DFT results

We ran MS-B86bl on a neutral H interstitial in Au7Bi in Fm-3m, No. 225 (32-atom host supercell, Au-rich regime) (remark: doubtful: it includes the strain energy of another functional's geometry) and found that its ΔEf is 0.8 eV.

We ran r2SCAN meta-GGA on Pd7B3 in P63mc, No. 186 and found that its unit-cell edge length a is 7.639 Å and its c is 4.875 Å.

When Nb4ReMo in P2/m, No. 10 is calculated with r2SCAN meta-GGA, the atomic volume is 17 Å3/atom.

We ran vdW-DF3-opt1 on a substitutional Cu impurity at the Ir site in Nb3Ir in Pm-3n, No. 223 (1 out of 8) (remark: doubtful: it includes the strain energy of another functional's geometry) and found that its substitution energy E_sub is 2.0 eV.

We ran r2SCAN meta-GGA on a neutral H vacancy (site 1 of 2) in α-CaB2H8 in Fddd, No. 70 (cell size N_atoms = 44) (remark: doubtful: two programs disagree under PBEsol) and found that its maximum local spin moment is 0.332 Bohr magnetons.

When a substitutional N impurity at the P site (site 1 of 3) in ordered GaP0.75As0.25 in Cc, No. 9 (1 out of 12) is calculated with MS-B86bl, the calculated largest Eg near the Fermi energy is 0.245 eV and the calculated occupied-unoccupied gap is 0.245 eV. In experiments on GaP0.75As0.25 (alloy, F-43m), the band gap is 2.12 eV (300 K, indirect, single-crystal epitaxial film, optical measurement).

We ran HSE06 hybrid DFT on a neutral Sn vacancy (site 3 of 3) in ordered Sn0.1875Ge0.8125 in Cm, No. 8 (48-atom host supercell, Sn-rich regime) (remark: doubtful: it includes the strain energy of another functional's geometry) and found that its ΔEf is 1.8 eV.

We ran r2SCAN meta-GGA on Ti2CrGa2 in P4/mbm, No. 127 and found that its DOS within ~0.4 eV of EF is 0.769 states/eV per atom, its spin polarization P close to the Fermi level is -31.47 % and its maximum local spin moment is 3.307 Bohr magnetons.

We ran r2SCAN+rVV10 on Ge substituting for Si in Ba2SiSe4 in P21/m (1 in 4) and found that its calculated largest Eg near the Fermi energy is 2.314 eV and its calculated occupied-unoccupied gap is 2.314 eV.

We ran r2SCAN+D3(BJ) on a two-dimensional (2D) nanosheet of Li2PdI6 in P-31m, No. 162 (2 monolayers) and found that its calculated Eg is 0.8 eV.

When a substitutional Al impurity at the Ga site in NaGaGeO4 in I-4, No. 82 (1 out of 5) is calculated with r2SCAN meta-GGA, the calculated largest Eg near the Fermi energy is 4.188 eV and the calculated occupied-unoccupied gap is 4.188 eV.

We ran DFT (PBEsol) on a neutral H interstitial in ordered Ga0.5Al0.5P0.25As0.75 in Pmm2, No. 25 (cell size N_atoms = 32) (remark: doubtful: the moment doesn't fit the electron count, so bands are partly filled on this k-mesh) and found that its total spin magnetic moment of the cell is 0.748 Bohr magnetons and its maximum local spin moment is 0.036 Bohr magnetons.